First-principles data

G0W0@r2SCAN gives MgZrN2 (I41/amd) a calculated Eg^QP (G₀W₀) of 1.66 eV.
G0W0@r2SCAN gives CsLa2I7 (Cmmm) a calculated Eg^QP (G₀W₀) of 3.87 eV.
G0W0@r2SCAN gives ordered CdTe0.25Se0.25S0.5 (I-4) a calculated Eg^QP (G₀W₀) of 1.88 eV.
G0W0@r2SCAN predicts that Cd5OS4 (I-4m2) has a calculated Eg^QP (G₀W₀) of 1.93 eV.
G0W0@r2SCAN predicts that Rb2SiF6 (Fm-3m) has a calculated Eg^QP (G₀W₀) of 12.71 eV.
G0W0@r2SCAN gives PbAs2O6 (P-31m) a calculated Eg^QP (G₀W₀) of 4.67 eV.
G0W0@r2SCAN gives SrIn2O4 (Pnma) a calculated Eg^QP (G₀W₀) of 3.86 eV. Experiment gives it a band gap of 3.6 eV (tunnel structure).
G0W0@r2SCAN predicts that Sr6YAl(BO3)6 (R-3) has a calculated Eg^QP (G₀W₀) of 7.98 eV.
G0W0@r2SCAN gives Na2HgF4 (I41/amd) a calculated Eg^QP (G₀W₀) of 5.82 eV.
G0W0@r2SCAN gives Ga2GeTe (I-42d) a calculated Eg^QP (G₀W₀) of 1.16 eV.
G0W0@r2SCAN gives Sr4Bi2O (I4mm) a calculated Eg^QP (G₀W₀) of 1.92 eV.
G0W0@r2SCAN predicts that Ra2WO5 (Pnma) has a calculated Eg^QP (G₀W₀) of 4.63 eV.